Calculated properties

GGA-PBEsol predicts that Al6Cu4CoRu (P2/m) (at p = 3 GPa) has a longest Al bond length in the first coordination shell of 3.127 angstrom and a (V − V0)/V0 of -2.132 %.
r²SCAN+D3(BJ) gives AlB3N4 (Imm2) (at p = 4.5 GPa) a longest Al bond length in the first coordination shell of 1.685 angstrom and a (V − V0)/V0 of -8.998 %.
GGA-PBEsol predicts that Al5Rh (Amm2) (uniaxial [010] strain of +1.5%) has a longest Al bond length in the first coordination shell of 3.007 angstrom and an average transverse strain of -0.325 %.
GGA-PBEsol gives AlTaO4 (Cmc21) (+0.75% biaxial strain in the (001) plane) a longest Al bond length in the first coordination shell of 1.924 angstrom and a strain component in the direction normal to (001) of -0.855 %.
GGA-PBEsol predicts that AlCuLa4O8 (C2/m) ((010)-plane biaxial strain: -2.4%) has a longest Al bond length in the first coordination shell of 1.826 angstrom and a strain component in the direction normal to (010) of 2.304 %.
GGA-PBE gives Cu2InAlO4 (Imm2) (+1% biaxial strain in the (100) plane) a longest Al bond length in the first coordination shell of 2.006 angstrom and a strain component in the direction normal to (100) of -0.786 %.
GGA-PBE gives orthorhombic Al6Mn a longest Al bond length in the first coordination shell of 2.980 angstrom.
GGA-PBEsol predicts that ordered Y3Sc0.5Al0.5N4 (C2/m) (uniaxial [001] strain of -3%) has a longest Al bond length in the first coordination shell of 2.264 angstrom and an average transverse strain of 0.766 %.
GGA-PBE predicts that Al2GaN3 (Cm) ((001)-plane biaxial strain: +0.5%) has a longest Al bond length in the first coordination shell of 1.929 angstrom and a strain component in the direction normal to (001) of -0.340 %.
GGA-PBEsol gives Y2Sc2AlN5 (Cm) (-2.4% uniaxial strain along [100]) a longest Al bond length in the first coordination shell of 2.325 angstrom and an average transverse strain of 0.639 %.
GGA-PBEsol predicts that CuAlO2 (Pna21) (+3% biaxial strain in the (010) plane) has a longest Al bond length in the first coordination shell of 1.799 angstrom and a strain component in the direction normal to (010) of -3.051 %.
GGA-PBEsol predicts that Ga2Al2SbAs3 (Fmm2) has a longest Al bond length in the first coordination shell of 2.627 angstrom.